Simulation summary

B interstitial at the (112)[1$\bar{1}$0] symmetric tilt GB in C11b WSi$_{2}$, one segregated atom for every 0.82 nm² of boundary; RPBE (remark: not checked against measurements); lowest segregation energy relative to an interstitial site in bulk WSi$_{2}$ (negative = favored) -1.88 eV